{"formula": "Y2IrNi3", "sg": "R-3m", "case": "on the lattice of Sc2IrNi3", "xc": "r2SCAN", "density of states within about 0.2 eV of the Fermi level [states/eV per atom]": 0.806, "resistivity times mean free path, ρλ (mean over directions) [10⁻¹⁶ Ω m²]": 9.476, "resistivity times mean free path, ρλ (in the basal plane) [10⁻¹⁶ Ω m²]": 9.304, "resistivity times mean free path, ρλ (along c) [10⁻¹⁶ Ω m²]": 9.838}
{"formula": "Nb2TiSnS8", "sg": "P-1, triclinic", "xc": "r2SCAN+D3(BJ)", "density of states within about 0.4 eV of the Fermi level [states/eV per atom]": 0.422, "highest zone-centre vibration of the computed cell [cm⁻¹]": 344.1}
{"formula": "TiRuAl2", "sg": "P4/mmm", "xc": "PET-OMAD-S (machine-learned potential)", "remark": "without LO-TO splitting", "highest zone-center phonon frequency [cm⁻¹]": 339}
{"formula": "H2AsPZrO6", "sg": "P3", "xc": "LDA", "bulk modulus [GPa]": 29}
{"formula": "YCuSSe", "sg": "Cmm2", "xc": "GW (G0W0@PBEsol)", "computed smallest direct gap [eV]": 1.616}
{"formula": "RbTlTe", "sg": "R3m, rhombohedral", "xc": "PBE0", "computed band gap [eV]": 2.56}
{"formula": "Al2SeSH2", "sg": "P1", "xc": "HSE06+D3(BJ)", "remark": "doubtful: the cell isn't fully relaxed", "computed band gap [eV]": 2.65}
{"formula": "LaW2Ge2C", "sg": "P4/mmm, tetragonal", "xc": "PET-OMAD-S (machine-learned potential)", "highest zone-centre vibration of the computed cell [cm⁻¹]": 728.4}